Simulation summary

Crystal; Space group; Case; Method; Remark; Result
V2Pd; #129; at 2 GPa; GGA-PBEsol; -; atomic volume 13.4 Å³/atom
MgSiPAs; I212121; -; HSEsol; -; calculated bandgap 1.81 eV
SrRhNiGa2; #119; -; r²SCAN; -; "density of states N(E) averaged over approximately EF ± 0.2 eV 0.366 states/eV per atom; Drude ħω_p (rms average over x, y and z) 4.166 eV; ωp (basal plane) 3.595 eV; Drude ħω_p (c-axis component) 5.120 eV; direction-averaged ρλ 19.12 10⁻¹⁶ Ω m²; in-plane ρ0 × λ (⊥ c) 24.14 10⁻¹⁶ Ω m²"
PdAlO2; #166; -; SevenNet-0 (machine-learned potential); -; bulk modulus 201 GPa
MoW3O12; #75; -; r²SCAN+rVV10; -; ΔHf -2.26 eV atom⁻¹
LiCdPS4; #82; using the LiCdPSe4 cell parameters; GGA-PBEsol; without LO-TO splitting; highest optical phonon frequency at Γ 516 cm-1
Sr2CuZn; #38; -; PET-MAD-S 1.6 (machine-learned potential); -; "GH 13.55 GPa; polycrystalline Young's modulus (Hill) 34.24 GPa; ν (Hill average) 0.263; polycrystalline P-wave velocity 3.180 km s⁻¹; S-wave velocity of the polycrystalline material 1.802 km s⁻¹; Debye temperature (elastic) 191.5 K"
3R-CuGaO2; -; -; SevenNet-0 (machine-learned potential); -; ΔHf -1.36 eV atom⁻¹
SiBr3; #148; at 2 GPa; HSE06+D3; -; (V − V0)/V0 -18.40 %
SiGe4C; #156; -; r²SCAN+D3(BJ); -; density of states N(E) averaged over approximately EF ± 0.2 eV 0.071 states/eV per atom
W2Ge; #164; -; HISS+SOC; -; "density of states N(E) averaged over approximately EF ± 0.2 eV 0.410 states/eV per atom; mean Fermi speed 7.139 10⁵ m/s"
La2Au3Sb; Pmm2; -; vdW-DF-C09; doubtful: it includes the strain energy of another functional's geometry; ΔHf -0.77 eV atom⁻¹